Task: estimate the PBEsol result for Sn$_3$CO$_8$ (C2).
Answer: lowest q = 0 optical phonon frequency ν$_{opt}$ (minus sign if imaginary) 62.83 1/cm

Q: What does PBEsol give for GeSO$_3$ (P2$_1$/m)?
A: The lowest q = 0 optical phonon frequency ν$_{opt}$ (minus sign if imaginary) is 73.72 1/cm.

Q: What does MACE-MPA-0 (machine-learned potential) give for HfTi$_2$PbO$_6$ (P4/mmm)?
A: The lowest q = 0 optical phonon frequency ν$_{opt}$ (minus sign if imaginary) is -224.2 1/cm.

Task: estimate the LDA result for TiHfSO (P3m1).
Answer: lowest q = 0 optical phonon frequency ν$_{opt}$ (minus sign if imaginary) 170.9 1/cm